K1 O2 Pa1 Se1 in #99 by r²SCAN -> energy of formation -2.8 eV per atom
Au1 Mo4 Nb5 in #123 by r²SCAN -> energy of formation -0.1 eV per atom
TaNbNi in Ima2 by r²SCAN -> energy of formation -0.2 eV per atom
C3 N3 P2 Zr8 in #164 by r²SCAN -> energy of formation -1.4 eV per atom
FeIn2PuO8 in Cmmm by r²SCAN+U -> energy of formation -2.0 eV per atom
Cl5 Cs1 Cu1 Rb2 in #97 by r²SCAN+U+rVV10 -> energy of formation -1.8 eV per atom
V2O3(SeO3)2 in P21/c by r²SCAN -> energy of formation -1.7 eV per atom
CaBO2(OH) in P21 by r²SCAN -> energy of formation -2.6 eV per atom
Cu2 Rh1 Y3 in #164 by r²SCAN -> energy of formation -0.4 eV per atom
Sr2NiZn2 in C2/m by r²SCAN -> energy of formation -0.1 eV per atom
Mg30 O32 Ti1 Zn1 in #123 by r²SCAN+U -> energy of formation -3.0 eV per atom
Co3 Si2 Zr1 in #191 by r²SCAN -> energy of formation -0.6 eV per atom
As6 Ca5 Si2 in #55 by r²SCAN -> energy of formation -1.0 eV per atom
W11MoO36 in Pmmm by r²SCAN -> energy of formation -2.2 eV per atom
Co2 Ga3 Mg1 in #63 by r²SCAN -> energy of formation -0.2 eV per atom
CuScSnSe3 in Cmcm by r²SCAN -> energy of formation -1.0 eV per atom